Calculated properties

interstitial C near the interfaces of SiO₂ on 4H-SiC(0001) and (000-1), 0.6 Å into the amorphous SiO2 from interface 2, the C face, (000-1), of 4H-SiC against SiO2, bonded to 1 C + 2 O at charge +2, bonded to 1 C + 1 H + 1 O + 1 Si at charge -2 by HSE (remark: one site in one model; one charge is only metastable; includes a wider rearrangement of the stack; the defect moves or rebonds away from this site; this method missed its lab check) -> position of the -1/-2 charge transition level relative to the valence-band maximum of 4H-SiC 3.67 eV, thermodynamic charge-transition level ε(-1/-2) below the conduction-band minimum of 4H-SiC -0.54 eV, -1/-2 CTL referenced to the VBM of amorphous SiO₂ 5.99 eV, conduction band minimum of amorphous SiO₂ minus the (-1/-2) charge transition level 1.48 eV